Calculated properties

Within DFT (LDA), neutral Va<sub>As</sub> (site 4 of 4) in a sheet of germanium diarsenide (cell size N<sub>atoms</sub> = 48) is found to have an E<sub>vac</sub> − E<sub>VBM</sub> of 5.08 eV.
Within DFT (LDA), the (001) beryllium diphosphide surface (P4<sub>1</sub>2<sub>1</sub>2) (4.2-Å-thick slab) is found to have an E<sub>vac</sub> − E<sub>VBM</sub> of 5.56 eV.
the (10-10) Ba<sub>3</sub>Se<sub>2</sub>Po surface (P-3m1) (12.3-Å-thick slab) was studied in DFT-PBEsol, where its E<sub>vac</sub> − E<sub>VBM</sub> equals 3.82 eV.
The (11-20) surface of Cd2Hg2SSe3 (P3m1) (6.4 Å film) was studied in hybrid DFT (HSE06), where its E<sub>vac</sub> − E<sub>VBM</sub> equals 6.30 eV.
When CuI (F-43m) is measured, the ionisation energy is 5.2 eV. Within DFT (r2SCAN), the (110) γ-copper(I) iodide surface (F-43m) (12.6-Å-thick slab) is found to have an E<sub>vac</sub> − E<sub>VBM</sub> of 4.81 eV.
A sheet of In2Ga4Te3S3 was studied in DFT (r2SCAN) (remark: doubtful), where its E<sub>vac</sub> − E<sub>VBM</sub> equals 5.81 eV.
the (110) ordered ZnSe<sub>0.5</sub>Te<sub>0.5</sub> surface (I-42d) (14.5-Å-thick slab) was studied in r2SCAN+rVV10, where its E<sub>vac</sub> − E<sub>VBM</sub> equals 5.66 eV.
A (110) film of GaAuZr (film thickness ~13 Å) was studied in HSE12+SOC, where its E<sub>vac</sub> − E<sub>VBM</sub> equals 4.10 eV.
the (010) Al<sub>2</sub>Si<sub>2</sub>O<sub>7</sub> surface (C2/m) (8.1-Å-thick slab) was studied in DFT (r2SCAN), where its E<sub>vac</sub> − E<sub>VBM</sub> equals 7.82 eV.
Within hybrid DFT (HSE06), a sheet of NiSn<sub>2</sub>F<sub>6</sub> (P-3) (1-layer slab) is found to have an E<sub>vac</sub> − E<sub>VBM</sub> of 7.70 eV.
The (010) surface of CaYO4 (Cm) (7.5 Å film) was studied in DFT (r2SCAN), where its E<sub>vac</sub> − E<sub>VBM</sub> equals 5.25 eV.
A sheet of Sb<sub>2</sub>AsS<sub>2</sub> (C2/m) (2-layer) was studied in rVV10, where its E<sub>vac</sub> − E<sub>VBM</sub> equals 4.52 eV.
A sheet of SbAsO3 was studied in r2SCAN+D3(BJ)-ATM, where its E<sub>vac</sub> − E<sub>VBM</sub> equals 6.25 eV.
Within HISS+SOC, the (101) Ga<sub>2</sub>HgPo<sub>4</sub> surface (I-42m) (5.5-Å-thick slab) is found to have an E<sub>vac</sub> − E<sub>VBM</sub> of 4.99 eV.
Within HSE06@PBE, the (010) ordered Ge<sub>0.5</sub>Si<sub>0.5</sub>O<sub>2</sub> surface (Pc) (21.2-Å-thick slab) is found to have an E<sub>vac</sub> − E<sub>VBM</sub> of 9.39 eV.
the (010) InAgMg<sub>2</sub>Se<sub>4</sub> surface (Cm) (4.3-Å-thick slab) was studied in HISS, where its E<sub>vac</sub> − E<sub>VBM</sub> equals 6.67 eV.
Within HISS, the (110) surface of YbVO4 (I41/amd) (4.9 Å film) is found to have an E<sub>vac</sub> − E<sub>VBM</sub> of 9.44 eV.
Within DFT-PBEsol, the (100) ordered GaP<sub>0.4</sub>Sb<sub>0.6</sub> surface (Imm2) (4.1-Å-thick slab) is found to have an E<sub>vac</sub> − E<sub>VBM</sub> of 5.10 eV.
the (100) ordered Sn<sub>0.8</sub>Ge<sub>0.2</sub>Te surface (I4) (14.7-Å-thick slab) was studied in DFT (LDA), where its E<sub>vac</sub> − E<sub>VBM</sub> equals 4.69 eV.
Within hybrid DFT (HSE06), a sheet of Mg2MnCl6 is found to have an E<sub>vac</sub> − E<sub>VBM</sub> of 7.92 eV.
Within DFT-PBEsol, the (110) lithium hexafluorophosphate surface (Fm-3m) (12.9-Å-thick slab) is found to have an E<sub>vac</sub> − E<sub>VBM</sub> of 9.18 eV.
Within mBEEF, the (10-10) KFrI<sub>2</sub> surface (R-3m) (12.0-Å-thick slab) is found to have an E<sub>vac</sub> − E<sub>VBM</sub> of 4.89 eV.
Within HLE16, the (010) surface of CuAlSSe (Cc) (15.3 Å film) is found to have an E<sub>vac</sub> − E<sub>VBM</sub> of 7.06 eV.
the (110) ordered GaP<sub>0.5</sub>Sb<sub>0.5</sub> surface (I-42d) (12.3-Å-thick slab) was studied in DFT-PBEsol, where its E<sub>vac</sub> − E<sub>VBM</sub> equals 4.88 eV.